GaI8Nb [C2/m, monoclinic], temperature: 600, bands: hse06, carriers: holes, doping: 19; AMSET without the carriers' screening of phonons (r²SCAN's bands fitted to HSE06's, with spin-orbit coupling); AMSET thermopower at 600 K for 10¹⁹ cm⁻³ hole doping 454 μV/K; maximum p-type power factor at 600 K from AMSET 1.0 μW/(cm K²); p-type PF_max (AMSET, best axis, 600 K) 1.3 μW/(cm K²); p-type power factor anisotropy at 600 K (AMSET, best-axis peak over worst-axis value at the same doping) 1.8; peak p-type ZT at 600 K with an assumed lattice thermal conductivity 0.06
AgAl2CuS4 [I-4, tetragonal], temperature: 300; r2SCAN; κ_L,c(300 K) from DFT (r2SCAN) + phonon BTE 1.78 W m⁻¹ K⁻¹
AsKO3 [P-1, triclinic]; r2SCAN; static ε_r 6
BiO3Rb3 [P213, cubic]; r²SCAN with independent particles and HSE06's gap, at long wavelengths; long-wavelength birefringence in the independent-particle approximation 0.000; independent-particle refractive index in the long-wavelength limit 1.79
Al2ErO6Y [Pmc21, orthorhombic], (211) surface plane; r2SCAN; surface energy per unit area 1.7 J m⁻²
YInO3 [P63cm]; r2SCAN; high-frequency dielectric constant 4.05; lowest zone-centre optical mode frequency 76 1/cm; max. Gamma-point phonon frequency (incl. LO/TO splitting) 650 1/cm
Bi3Pt2Sn [Pm, monoclinic]; r²SCAN+rVV10; net spin moment 0.0 μ_B/atom
S2Sn [P42/nmc, tetragonal]; full matrix elements in PBEsol, on HSE06's bands; hole mobility μ_h (full matrix elements) 4 cm² V⁻¹ s⁻¹